Computed values

YNbRh2Bi2 (space group Pmn21)
functional: r2SCAN
averaged Y self-IFC: 138 N/m
averaged Nb self-IFC: 171 N/m
averaged Rh self-IFC: 161 N/m
averaged Bi self-IFC: 162 N/m

melilite-type FeBa₂Ge₂O₇
functional: r2SCAN+U
averaged Ba self-IFC: 92 N/m
averaged Fe self-IFC: 171 N/m
averaged Ge self-IFC: 585 N/m
averaged O self-IFC: 222 N/m

L10 FeNi (space group P4/mmm)
functional: r2SCAN
averaged Fe self-IFC: 157 N/m
averaged Ni self-IFC: 158 N/m

SnAu₂F₈ (space group P-1, no. 2)
functional: r2SCAN+rVV10
averaged Au self-IFC: 397 N/m
averaged Sn self-IFC: 525 N/m
averaged F self-IFC: 149 N/m

AlInCu₂SeS₃ (space group P1, no. 1)
functional: r2SCAN
averaged Cu self-IFC: 57 N/m
averaged In self-IFC: 154 N/m
averaged Al self-IFC: 186 N/m
averaged Se self-IFC: 147 N/m
averaged S self-IFC: 155 N/m

LaSeF (space group Pnma)
functional: r2SCAN+rVV10
averaged La self-IFC: 144 N/m
averaged Se self-IFC: 82 N/m
averaged F self-IFC: 80 N/m

elpasolite GaNaRb₂F₆
functional: r2SCAN
averaged Rb self-IFC: 47 N/m
averaged Na self-IFC: 62 N/m
averaged Ga self-IFC: 371 N/m
averaged F self-IFC: 105 N/m

perovskite MoCaO₃
functional: r2SCAN+U
averaged Ca self-IFC: 115 N/m
averaged Mo self-IFC: 433 N/m
averaged O self-IFC: 191 N/m

SrNi2F6 (space group P-31m)
functional: r2SCAN+U
averaged Sr self-IFC: 122 N/m
averaged Ni self-IFC: 246 N/m
averaged F self-IFC: 110 N/m

Al₂Pt₅Y (space group I4/mmm, no. 139)
functional: r2SCAN
averaged Y self-IFC: 160 N/m
averaged Pt self-IFC: 143 N/m
averaged Al self-IFC: 152 N/m

AlGaMnSe₄ (space group I-4, no. 82)
functional: r2SCAN+rVV10
averaged Mn self-IFC: 105 N/m
averaged Ga self-IFC: 157 N/m
averaged Al self-IFC: 172 N/m
averaged Se self-IFC: 132 N/m

Nb₂CS MAX phase (space group P6₃/mmc, no. 194)
functional: r2SCAN
averaged Nb self-IFC: 210 N/m
averaged C self-IFC: 229 N/m
averaged S self-IFC: 156 N/m

ZrBaNaF₇ (space group Pnma, no. 62)
functional: r2SCAN
averaged Na self-IFC: 43 N/m
averaged Ba self-IFC: 95 N/m
averaged Zr self-IFC: 495 N/m
averaged F self-IFC: 110 N/m

MgCa₃Te₄ (space group P4/mmm, no. 123)
functional: r2SCAN+rVV10
averaged Ca self-IFC: 70 N/m
averaged Mg self-IFC: 26 N/m
averaged Te self-IFC: 74 N/m

strontium molybdate (space group Cmcm, no. 63)
functional: r2SCAN
averaged Sr self-IFC: 104 N/m
averaged Mo self-IFC: 991 N/m
averaged O self-IFC: 252 N/m

Gd₂GeO₅ (space group C2/c, no. 15)
functional: r2SCAN
averaged Gd self-IFC: 222 N/m
averaged Ge self-IFC: 600 N/m
averaged O self-IFC: 216 N/m

Pt₂GdSi₂ (space group P4/nmm, no. 129)
functional: r2SCAN
averaged Gd self-IFC: 99 N/m
averaged Pt self-IFC: 163 N/m
averaged Si self-IFC: 161 N/m

AlMgBO₄ (space group Pnma, no. 62)
functional: r2SCAN
averaged Mg self-IFC: 183 N/m
averaged Al self-IFC: 367 N/m
averaged B self-IFC: 487 N/m
averaged O self-IFC: 332 N/m

CdV2(P2O7)2 (space group P-1)
functional: r2SCAN+U
averaged Cd self-IFC: 86 N/m
averaged V self-IFC: 341 N/m
averaged P self-IFC: 1010 N/m
averaged O self-IFC: 372 N/m

MnSc2Se4 (space group Fd-3m)
functional: r2SCAN
averaged Mn self-IFC: 93 N/m
averaged Sc self-IFC: 115 N/m
averaged Se self-IFC: 106 N/m

In₃Ho (space group Pm-3m, no. 221)
functional: r2SCAN
averaged Ho self-IFC: 97 N/m
averaged In self-IFC: 66 N/m

Mg₂MnP₂O₈ (space group P2₁/c, no. 14)
functional: r2SCAN+U
averaged Mg self-IFC: 192 N/m
averaged Mn self-IFC: 140 N/m
averaged P self-IFC: 1039 N/m
averaged O self-IFC: 350 N/m

Na₂Ni(SeO₄)₂·2H₂O (space group P-1, no. 2)
functional: r2SCAN+U
averaged Na self-IFC: 42 N/m
averaged Ni self-IFC: 204 N/m
averaged H self-IFC: 254 N/m
averaged Se self-IFC: 942 N/m
averaged O self-IFC: 324 N/m

Ca3Sc2Ge3O12 (space group Ia-3d)
functional: r2SCAN
averaged Ca self-IFC: 125 N/m
averaged Sc self-IFC: 272 N/m
averaged Ge self-IFC: 568 N/m
averaged O self-IFC: 234 N/m